formula  space group  system  method  remark  result
MgCp2 adsorbed on fluorinated wurtzite ZnO(10-10), with 11.9 F per nm²  -  coverage 0.75 per nm², reacted: split into MgC5H5 (on F and O) and C5H5 (on Zn), 5 Mg-C bonds opened  rev-vdW-DF2//r²SCAN+rVV10  not checked against measurements; the surface is metastable, as it has a lower form; other products may be lower  reactive adsorption energy relative to the gas-phase molecule (negative = exothermic) -2.21 eV
GaN(10-10) surface without adsorbates  -  reaction Ga(CH3)3(g) → Ga(CH3)2* + CH3* (dissociative adsorption; Ga(CH3)2 goes to the N atom and CH3 to the In atom) at two bonded surface atoms (bare In and bare N), 1.32 nm² cell  r²SCAN+rVV10  not checked against measurements  ΔE_ads before reaction (negative if bound) -1.95 eV; E_rxn (product vs. separated reactants) -2.84 eV
Cl on O's site in amorphous InGaZnO4 (cooled at 3 K/ps)  -  at an O site originally bonded to Zn at 1.98 Å, In at 2.15 Å, In at 2.17 Å, In at 2.19 Å  HISS  a learned potential made the glass; not checked against measurements; one site in one model  Fermi level, counted upwards from the conduction band minimum, at which the ion takes two electrons and parts into a neutral O vacancy and a distant ion (charge +1) 0.29 eV
Bi at the Mo(001)/TiN(001) coincidence interface  -  substituting for Mo 1.8 Å from the interface plane, one solute atom per 0.79 nm², matched at 8:9 surface cells, rotated by 45°, TiN strained by -0.7% and -0.7%  r²SCAN  not checked against measurements; an idealized interface, with no sites tried inside the TiN  E_seg relative to a substitutional site in bulk Mo (negative if bound) -2.11 eV
wurtzite GaN with Ca on 4.17% of the cation sites and Sn on 4.17% of the cation sites  -  stress-free, one quasi-random Ga44Ca2Sn2N48 cell, uniform polarization reversal through the layered hexagonal structure  r²SCAN+rVV10  this method missed its lab check; real films switch at far lower fields  intrinsic coercive field for forward switching, from the steepest slope of the energy path 38.5 MV/cm; ideal coercive field from the steepest point of the switching energy profile, backward 38.0 MV/cm
amorphous In-Ga-Zn-O (In:Ga:Zn = 1:2:1)  -  H atom (neighbours Ga at 1.61 Å (which has 4 O); nearest O at 2.58 and 2.63 Å) at interstitial H (charge -1; as H on metal; nearest metals Ga at 1.6 Å, Ga at 2.7 Å, Zn at 2.7 Å, Zn at 3.0 Å and Zn at 3.3 Å)  HSE06 on r²SCAN geometries  such values missed their lab check, which had only other elements; a learned potential made the glass; usually not the lowest form at this charge  ²H quadrupole coupling C_Q (eQV_zz/h) 0.063 MHz; EFG tensor asymmetry 0.05
2H-MoS2 (P63/mmc) with Ti on 12.5% of the Mo sites (2.3×10²¹ cm⁻³)  -  bulk layered crystal, periodic array of neutral dopants, at the undoped r2SCAN+rVV10 lattice, no spin-orbit coupling  r²SCAN on r²SCAN+rVV10 geometries  not checked against measurements  EV − EF (undoped host with the same number of holes in jellium) 0.872 eV
bare TiN(100)  -  surface Ti atom (bonded to H and 5 N; 0.1 Å above the adsorbate-free surface's top heavy atom) beside reacted HI (split into I (on Ti) and H (on Ti)), coverage 0.86 per nm²  PBEsol ΔSCF on r²SCAN+rVV10 geometries  its lab check passed, but had no case like this; other products may be lower  Ti 2p3/2 BE shift from the substrate signal 0.12 eV
gas-phase reaction PtCl2(CO)2 + H2O2 → Pt(OOH)Cl(CO)2 + HCl  -  -  PBE0-D3(BJ)//ωB97X-D3(BJ)  the same calculation in ωB97M-V missed its lab check on transition metals' reaction enthalpies  enthalpy change from reactants to products at 298 K 63.1 kJ mol⁻¹
Mg in fcc Ir (at the Σ3 (111)[1-10] coherent twin STGB)  -  substituting for Ir, 3.12 solute atoms per nm²  LAK + Landauer transport  the same calculation in r2SCAN missed its lab check on pure metals' clean boundaries; may not be converged  excess specific resistance relative to the clean boundary 0.296 fΩ m²; specific resistance 0.395 fΩ m²; 1 − T̄ (T̄ = mean electron transmission probability) 42.3 %; conductance per area from the Landauer formula 1.071 ×10¹⁵ S/m²
thermal ALD of TiSi on Si-terminated TiSi(210) (axes b < c < a) from TiCpCl3, then Si3H8  -  doses: 10 Pa for 2 s then 100 Pa for 10 s, with 5 s purges  a mean-field microkinetic model on r²SCAN+rVV10//rev-vdW-DF2 (worse than guessing on published processes)  this model missed its lab check; the model has no sink for the precursor's carbon, so any that stays limits growth; some by-products' volatility is assumed; no growth of TiSi, with solid SiC favoured; that may be false, as this functional puts deposition too far uphill  net Si GPC at 400 °C 0.00 atoms/nm²; net Ti GPC at 400 °C 0.00 atoms/nm²
Zn2SnO4 (P4122) with substitutional Mo_Zn on 3.12% of Zn sites, 7.7×10²⁰ /cm³  -  periodic array of neutral dopants, site beside 6 O, at the undoped r2SCAN lattice, no spin-orbit coupling  LAK on r²SCAN geometries  the same calculation in HSE06 missed its lab check  calculated change in the gap between the host-like VBM and CBM on doping 0.022 eV
hydroxylated m-HfO2(-111) with terminal and bridging OH coverages of 2.3 and 2.3 nm⁻²  -  surface Hf atom (bonded to 6 O, and to N of the adsorbate; 1.8 Å below the adsorbate-free surface's top heavy atom; one of 2 alike) beside the adsorbed product of the step O-H* + Sn(NMe2)4 → O-Sn(NMe2)3* + HNMe2, coverage 0.76 per nm²  r²SCAN on r²SCAN+rVV10 geometries  the product may have lower forms; less sure, as electrons probably drifted into a level that the hole pulls down  q_Bader(Hf) with the core hole (hole charge included) 2.76 e
amorphous Ga-Zn oxide (Ga:Zn = 5:1)  -  O atom (bonded to 2 Ga and 1 Zn at 1.80 to 2.13 Å), defect-free, quenched sample 4  LAK on r²SCAN geometries  such values missed their lab check; a learned potential made the glass  nuclear quadrupole coupling constant C_Q of ¹⁷O 5.41 MHz
the Si adatom on Ni/Si-terminated δ-Ni2Si(101)  -  ideal cut, lowest-energy termination  GGA-PBEsol  not checked against measurements  effective formation energy for the stoichiometric composition of the bulk at 300 °C, relative to that bulk 0.19 eV
Ta2C  P-3m1  Au migration by the vacancy mechanism, on Ta's site, paired with a vacancy of Ta  RPBE on r²SCAN geometries  the same calculation in r2SCAN missed its lab check  diffusion activation energy at constant vacancy concentration 2.08 eV